Ba2In13BiTe2 [Cmcm]
functional: r2SCAN
net magnetic moment: 0.00 μB/atom

CuAlP4 [P4_3, #78]
functional: r2SCAN
net magnetic moment: 0.00 μB/atom

Sc2Zr3S7 [C2/m, #12]
functional: r2SCAN
net magnetic moment: 0.00 μB/atom

pyrite-type osmium disulfide
functional: HSE06
net magnetic moment: 0.00 μB/atom

MoPoO4(TeO3) [P3m1, #156]
functional: r2SCAN+D4
net magnetic moment: 0.00 μB/atom

Na2LiVO4 [I-4, #82]
functional: r2SCAN
net magnetic moment: 0.00 μB/atom

Ag2Te3 [Fdd2, #43]
functional: r2SCAN+rVV10
net magnetic moment: 0.00 μB/atom

LiNiN [Pmc2_1, #26]
functional: r2SCAN
net magnetic moment: 0.00 μB/atom

PdSbTe [P2_13, #198]
functional: PBEsol
net magnetic moment: 0.00 μB/atom

Tc5SiB2 [I4/mcm, #140]
functional: PBEsol
net magnetic moment: 0.00 μB/atom

LiAl(CN2)2 [I-42d, #122]
functional: r2SCAN+D4
net magnetic moment: 0.00 μB/atom

KNa2LuF6 [P2_1, #4]
functional: r2SCAN
net magnetic moment: 0.00 μB/atom